amorphous InGaZnO4 (cooled at 270 K/ps), In atom (neighbours O at 2.04, 2.09 and 2.30 Å; nearest metal Zn at 3.12 Å; 2.88 Å from the defect) with the most spin in its sphere at an O vacancy holding one H (charge 0; as H on metal; the missing O was bonded to 1 In, 1 Ga and 2 Zn; nearest metals Ga at 1.9 Å, Zn at 2.4 Å, Zn at 2.5 Å, In at 2.9 Å and Ga at 3.4 Å) by HSE06 on r²SCAN geometries (remark: a learned potential made the glass; this form is never the stable one in HSE06) => atomic s spin population ρs in the PAW sphere 0.227 electrons, p-projected spin density integrated over the atomic PAW sphere 0.108 electrons, on-site d spin population (PAW sphere) -0.003 electrons